Simulation summary

We ran r²SCAN+rVV10 on InTlH in P1 and found that its volume is 23.7 Å³/atom.
We ran r²SCAN on Ta2Hf2C3 in C2/m and found that its shear modulus is 156 GPa, its Young's modulus is 383 GPa, its Poisson ratio is 0.22, its density is 13.5 g/cm³, its hydrostatic bulk modulus is 229 GPa and its universal anisotropy index is 0.24.
We ran r²SCAN+U on NbCrBa2O6 in Fm-3m and found that its bulk modulus is 170 GPa.
When Pu2RbBr7 in Cmmm is calculated with HSE, the theoretical band gap is 3.01 eV.
We ran r²SCAN+U on V2LiK3Cl9 in C2/m and found that its volume is 24.0 Å³/atom.
We ran r²SCAN on Ag2BaGeF8 in P2/m and found that its formation energy is -2.55 eV/atom.
When DySBr in Pmmn is calculated with r²SCAN+rVV10, the shear modulus is 17.9 GPa, the Young's modulus is 44.0 GPa, the Poisson ratio is 0.22, the density is 5.26 g/cm³, the hydrostatic bulk modulus is 17.7 GPa and the universal anisotropy index is 3.4. Measurements on it find a density of 5.24 g/cm³ (FeOCl type, X-ray density).
We ran r²SCAN on Zn3Mg4Ca2 in C2/m and found that its formation energy is -0.09 eV/atom.
We ran r²SCAN with spin–orbit coupling on BaSb2O6 in Fddd and found that its valence spin splitting is 0.00 meV, its valence spin splitting coefficient α is 0.00 eV Å, its conduction spin splitting is 0.00 meV and its conduction spin splitting coefficient α is 0.00 eV Å.
We ran r²SCAN on YAlGe in P-6m2 and found that its states at the Fermi level per eV per atom of its element (Y 4d) is 0.22, its states at the Fermi level per eV per atom of its element (Al 3p) is 0.10, its states at the Fermi level per eV per atom of its element (Ge 4s) is 0.040 and its states at the Fermi level per eV per atom of its element (Ge 4p) is 0.046.
When NZP-type KHf2P3O12 is calculated with r²SCAN, the distance to the next valence band is 0.01 eV.
When Sn3AsTe2 in C2/c is calculated with r²SCAN+rVV10, the formation energy is -0.18 eV/atom.
We ran r²SCAN+rVV10 on C9H6O7Sr in P-1 and found that its elastic constant (C45) is 0.1 GPa, its elastic constant (C46) is -0.9 GPa and its elastic constant (C56) is 0.6 GPa.
We ran r²SCAN on ordered BaAg2In0.5Ga1.5 in P-4m2 and found that its states at the Fermi level is 0.61 per eV per atom.
We ran r²SCAN on Zn5Cu6Fe in Cmmm and found that its plasma frequency is 6.93 eV, its rms Fermi velocity is 8.44 ×10⁵ m/s, its resistivity times mean free path is 10.4 ×10⁻¹⁶ Ω m², its lowest plasma frequency is 6.58 eV, its highest plasma frequency is 7.26 eV and its resistivity times mean free path along best axis is 9.40 ×10⁻¹⁶ Ω m².
When RhCu3Ba2F12 in R-3m is calculated with r²SCAN+U, the mean Bader basin volume (Ba) is 23.6 Å³, the mean Bader basin volume (Cu) is 13.1 Å³, the mean Bader basin volume (Rh) is 11.8 Å³ and the mean Bader basin volume (F) is 13.6 Å³.
When FeNiNa2F7 in Imma is calculated with r²SCAN+U, the formation energy is -2.71 eV/atom.
We ran r²SCAN on benitoite-type BaSi4O9 and found that its field gradient Vzz (Ba) is 17.0 ×10²¹ V/m², its field gradient's asymmetry (Ba) is 0.00, its quadrupole coupling size (Ba) is 96.8 MHz and its highest NQR line (Ba) is 48.4 MHz.
We ran r²SCAN with spin–orbit coupling on ordered In0.5Al0.5PS4 in P222 and found that its r2SCAN gap with the coupling is 2.83 eV.
When PdPt4Te8 in R-3m is calculated with r²SCAN+rVV10, the theoretical band gap is 0.00 eV.
We ran r²SCAN+rVV10 on K2PuO2Cl4 in C2/m and found that its formation energy is -2.32 eV/atom.
We ran r²SCAN+U+rVV10 on NiMgI4 in P2/m and found that its electron mass (along b) is 1.8 m_e, its electron mass (at 15° from [10−1]) is 24 m_e and its electron mass (at 13° from [101]) is 32 m_e.
We ran r²SCAN on InAgRhMg in F-43m and found that its unscreened plasma energy of free electrons is 6.98 eV, its lowest plasmon is 11.99 eV, its plasmonic quality −ε1/ε2 at 633 nm is 0.66, its sunlight absorbed by an opaque piece is 33 %, its daylight through a 10 nm film is 49 % and its mean interband ε2 from 800 to 2500 nm is 13.
When MnCu2PbCl8 in P-1 is calculated with r²SCAN+U+rVV10, the volume is 23.9 Å³/atom.
When Ni12Hf2P7 in P-6 is calculated with r²SCAN, the mean Bader charge (Hf) is 1.79 e, the mean Bader charge (Ni) is 0.10 e and the mean Bader charge (P) is -0.68 e.
We ran r²SCAN+U on Cr3Fe2O12 in P21/c and found that its mean electron effective mass is 21.00 m_e.
When WLiKBr6 in P-31c is calculated with HSE, the theoretical band gap is 1.05 eV.
We ran r²SCAN on In2PdSr8 in C2/m and found that its resistivity times mean free path along worst axis is 60.3 ×10⁻¹⁶ Ω m² and its spin polarisation of current is 10 %.
When Pd9V2Sb in P4/mmm is calculated with r²SCAN, the nearest neighbours (V–Pd) is 2.72 Å, the nearest neighbours (Pd–Pd) is 2.73 Å and the nearest neighbours (Pd–Sb) is 2.78 Å.
We ran r²SCAN on Ta2NbO7F in Cmmm and found that its elastic constant (C11) is 441 GPa, its elastic constant (C12) is 194 GPa, its elastic constant (C13) is 64.1 GPa, its elastic constant (C22) is 460 GPa, its elastic constant (C23) is 51.0 GPa and its elastic constant (C33) is 740 GPa.
When ordered Rb2Mg0.5Cd0.5Sn in C2/m is calculated with r²SCAN, the nearest neighbours (Cd–Sn) is 2.78 Å, the nearest neighbours (Mg–Sn) is 2.78 Å and the nearest neighbours (Rb–Rb) is 3.90 Å.
We ran r²SCAN on InIr2Ti6 in C2/m and found that its states at the Fermi level is 0.69 per eV per atom.